First-principles data

monoclinic HfO2 (P21/c), Zr on Hf's site next to a vacancy of O, charge -1, spin 1/2, on the O site with 4 Hf at a mean 2.20 Å, about C1 symmetry, nucleus: Hf with 7 O at 2.05 to 2.26 Å, 3.41 Å from the atom with the most spin by DD-PBE0 on HSE06 geometries => N↑ − N↓ in the atom's Voronoi cell 0.003 electrons
4H-SiC (P63mc), interstitial Ta, 4H polytype, charge +2, spin 1/2, about Cs symmetry, nucleus: Ta with 6 C at 2.03 to 2.50 Å and 5 Si at 2.26 to 2.51 Å, part of the defect and with the most spin by DD-PBE0 on HSE06 geometries => N↑ − N↓ in the atom's Voronoi cell 0.366 electrons
cubic Y<sub>2</sub>O<sub>3</sub> (Ia-3, no. 206), complex formed by an Y-site vacancy and a Zr atom occupying an Y lattice site, charge -1, spin 1/2, on the Y site with 6 O at a mean 2.28 Å and the Y site with 6 O at a mean 2.28 Å, about C1 symmetry, nucleus: Y with 6 O at 2.20 to 2.37 Å, 2.28 Å from the atom with the most spin by PBEsol on HSE06 geometries (remark: this charge is never the stable one) => N↑ − N↓ in the atom's Voronoi cell -0.010 electrons
diamond cubic Si, complex formed by interstitial Cr and substitutional Zn, charge +1, spin 3/2, about C3v symmetry, nucleus: Si with 4 Si at 2.35 to 2.36 Å, 4.7 Å from the atom with the most spin, mean of 3 alike by DD-PBE0 on HSE06 geometries (remark: may be spin-contaminated) => N↑ − N↓ in the atom's Voronoi cell 0.003 electrons